Computed values

Sc$_3$Co$_2$Zn$_3$ in P31m, indium incorporated on the zinc sublattice, 1-in-9 replacement | r2SCAN+SOC | density of electronic states g(E) within roughly 0.4 eV on either side of the Fermi level 0.774 states/eV per atom
CoAlCl$_6$, rhodium incorporated on the cobalt sublattice in a sheet, 1-in-4 replacement | SCAN+rVV10 | computed max. energy gap near E$_F$ 2.023 eV | computed energy gap between occupied and unoccupied states 2.023 eV
IrPt$_8$(001) surface in I4/mmm, 7.8 Å thin film | r2SCAN+SOC | WF 5.67 eV
HgAlBSnO$_6$ in R3 | DFT-PBEsol (remark: doubtful) | harmonic mean of the directional hole effective masses 1.824 m₀